{"compound": "PtRbO6I(11-20) slab", "space_group": "P312, no. 149", "system": "5.2 Å thick", "method": "r2SCAN", "specific surface energy [J/m^2]": 0.83}